r2SCAN+rVV10 gives the (110) surface of AgZnGaTe3 (space group I-42d) (against: TiO2) an ionization energy (IE) calculated with a semilocal XC functional of 5.21 eV and a semilocal electron affinity χ = E_vac − EC of 4.29 eV.
r2SCAN meta-GGA gives the (0001) surface of Sn(SeO4)2 (space group P-3) (against: water) an ionization energy (IE) calculated with a semilocal XC functional of 9.60 eV and a semilocal electron affinity χ = E_vac − EC of 6.77 eV.
r2SCAN+rVV10 predicts that the (110) surface of ordered CdTe0.75Se0.25 (space group I-42m) has an ionization energy (IE) calculated with a semilocal XC functional of 5.63 eV and a semilocal electron affinity χ = E_vac − EC of 4.56 eV.
r2SCAN meta-GGA predicts that the (001) surface of CaY2O4 (space group Pnma) (against: GaN) has an ionization energy (IE) calculated with a semilocal XC functional of 6.08 eV and a semilocal electron affinity χ = E_vac − EC of 1.82 eV.
r2SCAN+rVV10 predicts that the (010) surface of BiScO4 (space group Cmmm) (against: water) has an ionization energy (IE) calculated with a semilocal XC functional of 7.77 eV and a semilocal electron affinity χ = E_vac − EC of 7.00 eV.
r2SCAN+rVV10 predicts that the (110) surface of BeTe (space group F-43m) (atoms: as cut, against: water) has an ionization energy (IE) calculated with a semilocal XC functional of 4.95 eV and a semilocal electron affinity χ = E_vac − EC of 2.79 eV.
r2SCAN+rVV10 gives the (10-10) surface of Mg3MoO6 (space group R3) (against: water) an ionization energy (IE) calculated with a semilocal XC functional of 6.03 eV and a semilocal electron affinity χ = E_vac − EC of 3.22 eV.
r2SCAN+rVV10 gives the (10-14) surface of LiScS2 (space group R-3m) (against: Si) an ionization energy (IE) calculated with a semilocal XC functional of 5.68 eV and a semilocal electron affinity χ = E_vac − EC of 3.86 eV.
r2SCAN+rVV10 gives the (001) surface of pyroxene-type BiGaO3 an ionization energy (IE) calculated with a semilocal XC functional of 6.60 eV and a semilocal electron affinity χ = E_vac − EC of 4.26 eV.
r2SCAN+rVV10 gives the (010) surface of orthorhombic BaTiO3 an ionization energy (IE) calculated with a semilocal XC functional of 6.29 eV and a semilocal electron affinity χ = E_vac − EC of 3.72 eV. Experimentally, BaTiO3 (P4mm) has an electron affinity of 3.82 eV.
r2SCAN meta-GGA gives the (100) surface of Ca6TiO8 (space group Fm-3m) (remark: from the mean of two faces 0.4 eV apart) an ionization energy (IE) calculated with a semilocal XC functional of 4.89 eV and a semilocal electron affinity χ = E_vac − EC of 0.91 eV.
r2SCAN meta-GGA gives the (100) surface of Y3Si6N11 (space group P4bm) an ionization energy (IE) calculated with a semilocal XC functional of 5.21 eV and a semilocal electron affinity χ = E_vac − EC of 1.68 eV.
r2SCAN+U+rVV10 gives the (1-11) surface of BiNiO(AsO4) (space group P-1) an ionization energy (IE) calculated with a semilocal XC functional of 7.16 eV and a semilocal electron affinity χ = E_vac − EC of 3.62 eV.
r2SCAN+rVV10 gives the (100) surface of BaSrZnP2 (space group Cmc21) an ionization energy (IE) calculated with a semilocal XC functional of 3.44 eV and a semilocal electron affinity χ = E_vac − EC of 2.53 eV.
r2SCAN+rVV10 predicts that the (11-20) surface of CaZn2As2 (space group P-3m1) (atoms: as cut) has an ionization energy (IE) calculated with a semilocal XC functional of 3.94 eV and a semilocal electron affinity χ = E_vac − EC of 2.99 eV.
r2SCAN+rVV10 gives the (010) surface of CdInPS (space group Pmn21) an ionization energy (IE) calculated with a semilocal XC functional of 5.51 eV and a semilocal electron affinity χ = E_vac − EC of 4.38 eV.
r2SCAN+rVV10 predicts that the (110) surface of MgNbO4 (space group P-1) has an ionization energy (IE) calculated with a semilocal XC functional of 6.43 eV and a semilocal electron affinity χ = E_vac − EC of 2.94 eV.
r2SCAN+rVV10 gives the (0001) surface of rhombohedral Bi2Te3 (space group R-3m) an ionization energy (IE) calculated with a semilocal XC functional of 5.20 eV and a semilocal electron affinity χ = E_vac − EC of 4.50 eV. Measurements on Bi2Te3 (R-3m) find an ionisation energy of 5.3 eV (photoemission threshold) and an electron affinity of 5.2 eV.
r2SCAN meta-GGA predicts that the (100) surface of MgAl2O4 spinel (against: GaN) has an ionization energy (IE) calculated with a semilocal XC functional of 6.73 eV and a semilocal electron affinity χ = E_vac − EC of 0.53 eV.
r2SCAN+rVV10 predicts that the (10-110) surface of ordered MgSe0.8S0.2 (space group R-3m) has an ionization energy (IE) calculated with a semilocal XC functional of 5.22 eV and a semilocal electron affinity χ = E_vac − EC of 2.71 eV.
r2SCAN+rVV10 gives the (110) surface of Cu2CdSnTe3S (space group Cm) an ionization energy (IE) calculated with a semilocal XC functional of 4.82 eV and a semilocal electron affinity χ = E_vac − EC of 4.49 eV.
r2SCAN meta-GGA predicts that the (0001) surface of BaSb2O6 (space group P-31m) (remark: about 2.7 eV more on a face of like energy) has an ionization energy (IE) calculated with a semilocal XC functional of 4.85 eV and a semilocal electron affinity χ = E_vac − EC of 1.07 eV.
r2SCAN+rVV10 gives the (100) surface of KNdCdTe3 (space group Cmcm) (atoms: as cut, against: water) (remark: a learned potential puts a cut that couldn't be used 0.06 J/m² lower; 4f levels left out) an ionization energy (IE) calculated with a semilocal XC functional of 4.43 eV and a semilocal electron affinity χ = E_vac − EC of 2.90 eV.
r2SCAN+rVV10 predicts that the (010) surface of TbSeBr (space group Pmmn) (remark: 4f levels left out) has an ionization energy (IE) calculated with a semilocal XC functional of 6.24 eV and a semilocal electron affinity χ = E_vac − EC of 3.56 eV.
r2SCAN+rVV10 predicts that the (010) surface of CdGa4Sb4Se (space group Imm2) has an ionization energy (IE) calculated with a semilocal XC functional of 4.63 eV and a semilocal electron affinity χ = E_vac − EC of 3.99 eV.
r2SCAN+rVV10 gives the (310) surface of CuCdAlTe3 (space group C2221) (against: InP) an ionization energy (IE) calculated with a semilocal XC functional of 5.04 eV and a semilocal electron affinity χ = E_vac − EC of 3.66 eV.
r2SCAN+rVV10 gives the (11-20) surface of lithium niobite (LiNbO2) (atoms: as cut, against: water) an ionization energy (IE) calculated with a semilocal XC functional of 3.42 eV and a semilocal electron affinity χ = E_vac − EC of 1.57 eV.
r2SCAN meta-GGA gives the (11-1) surface of Ga2Si2O7 (space group C2/c) an ionization energy (IE) calculated with a semilocal XC functional of 8.41 eV and a semilocal electron affinity χ = E_vac − EC of 3.69 eV.
r2SCAN+rVV10 gives the (001) surface of Ga2MoO6 (space group P42/mnm) an ionization energy (IE) calculated with a semilocal XC functional of 5.69 eV and a semilocal electron affinity χ = E_vac − EC of 4.70 eV.
r2SCAN meta-GGA predicts that the (101) surface of BiTaO4 (space group Pnna) has an ionization energy (IE) calculated with a semilocal XC functional of 6.01 eV and a semilocal electron affinity χ = E_vac − EC of 2.47 eV.
r2SCAN+rVV10 predicts that the (100) surface of BaNbO2N (space group P4/mmm) (atoms: as cut) has an ionization energy (IE) calculated with a semilocal XC functional of 2.63 eV and a semilocal electron affinity χ = E_vac − EC of 2.42 eV.
r2SCAN+rVV10 gives the (010) surface of CsYCdSe3 (space group Cmcm) an ionization energy (IE) calculated with a semilocal XC functional of 3.30 eV and a semilocal electron affinity χ = E_vac − EC of 0.64 eV.